DFT results

monoclinic hafnium dioxide, C–W defect pair (C_{O}–W_{Hf}), charge +1, spin 1/2, on the O site with 4 Hf at a mean 2.20 Å, about C1 symmetry, nucleus: O with 3 Hf at 2.15 to 2.27 Å, 1 W at 2.20 Å, 1 C at 2.44 Å and 1 O at 2.44 Å, 2.44 Å from the atom with the most spin by HSE06 (remark: this charge is never the stable one) => isotropic hyperfine parameter a for ¹⁷O -44.0 MHz, A_dip(¹⁷O) (A∥ = A_iso + 2A_dip) -15.7 MHz, oxygen-17 quadrupole coupling constant (QCC) -2.84 MHz, electric field gradient asymmetry parameter 0.46, Voronoi spin population of the atom 0.095 electrons, s-orbital spin population in the atom's PAW sphere 0.006 electrons